Simulation summary

formula  system  functional  remark  reactant-complex free energy at 25 °C, referenced to the free reactants [kJ mol⁻¹]  G(TS1) − G(separated reactants) for Ge–F formation at 25 °C [kJ mol⁻¹]  free energy of the adduct intermediate relative to the isolated reactants at 25 °C [kJ mol⁻¹]  ΔG‡ of the second TS (Ge–O scission with H transfer, 25 °C) measured from the separated reactants [kJ mol⁻¹]  Gibbs free energy change from the separated reactants to the product complex at 25 °C [kJ mol⁻¹]
the aqueous cleavage of the Ge-O bond of Ge(OH)3-OSiH3 (a cluster model of SiGe's oxide) by HF2⁻  no further explicit waters, etchant at 1 mol/L, associative path  PBE0-D3(BJ)/SMD//B3LYP-D4  this method missed its lab check; with so few waters the separated reactants lie too high, so the etchant seems too reactive  -4.9  8.0  0.3  26.0  -17.8